Task: estimate the r2SCAN result for a (100)-oriented surface of ScC (No. 62) (Sc-terminated, with Sc and 4 C beneath).
Answer: vertical relaxation of surface scandium (negative towards the centre of the slab) -0.23 Å